Simulation summary

When a neutral cobalt monovacancy (V_{Co}) in CrFeCo2 (P4/mmm) (32-atom supercell, referenced to the pure elements) is calculated with PET-OMat-S (machine-learned potential), the formation energy is 2.18 eV.
We ran DFT (r2SCAN) on a neutral Bi interstitial in Y4BiAs2Se (P2/m) (32-atom cell, from the pure elements) and found that its formation energy is 3.73 eV.
We ran DFT (LDA) on a neutral gallium monovacancy (V_{Ga}) (site 2 of 3) in InGaPAs (Pm) (24-atom supercell, referenced to the pure elements) (remark: doubtful: it includes the strain energy of another functional's geometry) and found that its formation energy is 3.23 eV.
We ran DFT (LDA) on a neutral scandium antisite on the yttrium site (Sc_{Y}) (site 3 of 4) in YScN2 (Pmm2) (32-atom supercell, referenced to the pure elements) (remark: doubtful: it includes the strain energy of another functional's geometry) and found that its formation energy is -0.04 eV.
When a neutral niobium monovacancy (V_{Nb}) (site 4 of 5) in TiNb14Al (P4/mmm) (32-atom supercell, referenced to the pure elements) is calculated with r2SCAN+SOC (remark: doubtful: it includes the strain energy of another functional's geometry), the formation energy is 2.03 eV.
When a neutral tellurium antisite on the mercury site (Te_{Hg}) (site 2 of 4) in Cd3Hg4ZnTe8 (Pm) (32-atom supercell, referenced to the pure elements) is calculated with hybrid DFT (HSE06) (remark: doubtful: it includes the strain energy of another functional's geometry), the formation energy is 2.00 eV.
We ran rVV10 on a neutral niobium antisite on the tantalum site (Nb_{Ta}) in Ta2NbWS8 (P-6m2) (36-atom supercell, referenced to the pure elements) and found that its formation energy is -0.05 eV.
We ran hybrid DFT (HSE06) on a neutral Ba vacancy (10-fold site) in Ba2As (Pnma) (24-atom cell, As-rich) (remark: doubtful: it includes the strain energy of another functional's geometry) and found that its formation energy is -1.51 eV.